PBEsol + defect scattering theory gives off-center C on Al's site in Al3Ni [Pnma] (the 8d Al site) (remark: not checked against measurements; another form has nearly the same energy) a residual resistivity in the dilute limit (averaged over directions) of 31.9 μΩ cm per at.%. r²SCAN + defect scattering theory predicts that one excess P atom in cobalt disilicide (CoSi2) [Fm-3m] (having replaced one Co by kick-out, that Co pushed off its site) (remark: not checked against measurements; a host atom left its site as it relaxed; probably only metastable against splitting into two defects) has a residual resistivity in the dilute limit of 13.8 μΩ cm per at.%. PBEsol + defect scattering theory predicts that interstitial O next to a vacancy of Al in Al3Lu [Pm-3m] (in a hole beside the vacant site) (remark: not checked against measurements; another form may be the real one) has a residual resistivity in the dilute limit of 18.3 μΩ cm per at.%. r²SCAN + defect scattering theory predicts that interstitial C next to a vacancy of Al in ZrAl [Cmcm] (in a hole beside the vacant site) (remark: not checked against measurements) has a residual resistivity in the dilute limit (averaged over directions) of 36.0 μΩ cm per at.%, a residual resistivity in the dilute limit (along a) of 15.2 μΩ cm per at.%, a residual resistivity in the dilute limit (along b) of 50.1 μΩ cm per at.% and a residual resistivity in the dilute limit (along c) of 42.6 μΩ cm per at.%. PBEsol + defect scattering theory gives the vacancy-N pair (V_Ti–N_i) in titanium trialuminide (Al3Ti) [I4/mmm] (tetragonal D0_22-ordered, space group I4/mmm (No. 139)) (remark: not checked against measurements) a residual resistivity in the dilute limit (averaged over directions) of 34.3 μΩ cm per at.%. RPBE + defect scattering theory gives the vacancy-O pair (V_Al–O_i) in intermetallic Pt2Al3 [P-3m1] (Al(1a) vacancy) (remark: not checked against measurements; only metastable, as the same atoms are lower as a pair) a residual resistivity in the dilute limit (averaged over directions) of 38.5 μΩ cm per at.%. RPBE + defect scattering theory gives the vacancy-N pair (V_Al–N_i) in intermetallic Al3Hf [I4/mmm] (vacancy on the 4d Al site, in a hole beside the vacant site, D022 structure) (remark: not checked against measurements) a residual resistivity in the dilute limit (averaged over directions) of 26.0 μΩ cm per at.%. r²SCAN + defect scattering theory gives O at a vacancy of Cu near Cu on Al's site in intermetallic Cu2Al3 [P-3m1] (replacing one 1a Al atom) (remark: not checked against measurements) a residual resistivity in the dilute limit (averaged over directions) of 32.4 μΩ cm per at.%, a residual resistivity in the dilute limit (along a) of 28.7 μΩ cm per at.% and a residual resistivity in the dilute limit (along c) of 40.0 μΩ cm per at.%. LAK + defect scattering theory predicts that off-center Cl on the Al site in intermetallic Al6Re [Cmcm] (Al-8f site) (remark: not checked against measurements; only the initial slope, as a whole at.% may add far less; only metastable, as the same atoms are lower as a pair) has a residual resistivity in the dilute limit (averaged over directions) of 85.7 μΩ cm per at.%.